Simulation summary

crystal  case  method  remark  net Bader charge of the adsorbate [e]  adsorption-induced vacuum level shift [eV]  absolute Hirshfeld spin moment of the adsorbate [Bohr magnetons]
OH adsorbed on β-Si3N4(0001) with 6.0 NH2 and 6.0 NH per nm²  coverage 0.67 per nm², intact  r2SCAN+rVV10  a self-trapped state could be lower; the gap nearly closes, so it's sensitive to the cell and method  -0.76  1.03  0.00